AM05 predicts that LaYTaNbO$_8$ in C2, monoclinic (remark: doubtful: it includes the strain energy of another functional's geometry) has an E$_{mix}$ (ref. LaYNb$_2$O$_8$ and LaYTa$_2$O$_8$, both C2) of 0.466 meV/atom.